Computed values

ωB97X-D3(BJ) run on an intermediate of the gas-phase ligand exchange TiF4 + TiCl4 → TiClF3 + TiCl3F, singlet, with both the old and the new bonds finished: Ti-F internuclear distance for the bond broken in going from reactants to products = 2.14 Å, Mayer bond index of the Ti-F bond that the reaction cleaves = 0.25, Ti-Cl internuclear distance for the bond broken in going from reactants to products = 2.65 Å, Mayer bond index of the Ti-Cl bond that the reaction cleaves = 0.39, Ti–Cl distance (bond formed in the reaction) = 2.30 Å, MBO of the Ti–Cl bond that forms in the reaction = 0.77
ωB97X-D3(BJ) run on MoO2ClF···TiCl3F product complex formed by gas-phase ligand exchange between MoO2F2 and TiCl4, singlet finished: Ti–F distance (bond formed in the reaction) = 2.10 Å, MBO of the Ti–F bond that forms in the reaction = 0.32
ωB97X-D3(BJ) run on the transition state of the gas-phase ligand exchange RhF6 + TiCl4 → RhClF5 + TiCl3F, quartet path finished: incipient Ti–F bond distance = 1.76 Å, Mayer bond order of the incipient Ti···F bond = 0.96